Calculated properties

Q: What does AM05 give for the CoNi(10-10) surface [R-3m, No. 166] (5.6-Å-thick slab) (remark: doubtful: it includes the strain energy of another functional's geometry)?
A: The surface energy is 3.2 J/m2.

Task: estimate the WC result for the wurtzite boron nitride(10-10) surface (6.6-Å-thick slab).
Answer: surface energy 0.2 J/m2

Task: estimate the PET-OMat-S (machine-learned potential) result for the KNi2Se2(101) surface [I4/mmm, No. 139] (11.1-Å-thick slab).
Answer: surface energy 0.3 J/m2

Task: estimate the r2SCAN result for the Ti4C3N(11-20) surface [R-3m, No. 166] (6.1-Å-thick slab) (remark: doubtful: it includes the strain energy of another functional's geometry).
Answer: surface energy 3.6 J/m2